Simulation summary

Formula; Space group; Functional; Magnitude of the spin contribution to the tantalum magnetic moment in the presence of SOC [μ_B]; Magnitude of the spin contribution to the cobalt magnetic moment in the presence of SOC [μ_B]; net spin magnetic moment including spin–orbit interaction [μB per formula unit]
TaCo4Zn; F-43m; DFT-r2SCAN; 0.41; 1.55; 5.25